Calculations on tetragonal SrCuZnF7 [No. 131] with r2SCAN yield a mean atomic volume of 12.3 Å³/atom.
With r2SCAN, we obtain for triclinic In2Sn3Si2 [No. 1] a D_calc of 5.27 g/cc, a ΔE vs. competing phases of 74 meV per atom, a cohesive energy (E_coh) of 3.34 eV/atom and a density of states at the Fermi level of 0.16 per eV per atom.
Calculations on NbNi3Se5 [Cm] with r2SCAN+rVV10 yield a D_calc of 6.70 g/cc, a ΔE vs. competing phases of 37 meV per atom, a cohesive energy (E_coh) of 4.44 eV/atom and a density of states at the Fermi level of 0.27 per eV per atom.
With r2SCAN+rVV10, we obtain for monoclinic Ta2NiO4Se2 [No. 6] a D_calc of 8.12 g/cc, a ΔE vs. competing phases of 59 meV per atom, a cohesive energy (E_coh) of 6.38 eV/atom and a density of states at the Fermi level of 0.08 per eV per atom.